Computed values

hybrid DFT (HSE06) gives orthorhombic Cd₂Mg₂CsAs₃ in Pmmm, #47 a ΔHf of -0.6 eV per atom.

r2SCAN+SOC gives Bi3Sb2Se in Immm a ΔHf of 0.0 eV per atom.

LDA+SOC predicts that CsVCl6 in F-43m has a ΔHf of -1.5 eV per atom.

DFT (LDA) gives tetragonal ordered YAs₀.₁₂₅P₀.₃₇₅Sb₀.₅ in I4/mmm, #139 (remark: doubtful: it includes the strain energy of another functional's geometry) a ΔHf of -1.3 eV per atom.

SOGGA11 gives orthorhombic PtNi₅Co₄ in Amm2, #38 (remark: doubtful: it includes the strain energy of another functional's geometry) a ΔHf of 0.0 eV per atom.

DFT (LDA) gives tetragonal Zr₄MgN₅ in I4/m, #87 (remark: doubtful: it includes the strain energy of another functional's geometry) a ΔHf of -2.3 eV per atom.

DFT (PBEsol) gives Si5GeP8 in Cc a ΔHf of 0.0 eV per atom.

DFT (PBEsol) predicts that tetragonal CrZr₈ in I4/mmm, #139 has a ΔHf of 0.1 eV per atom.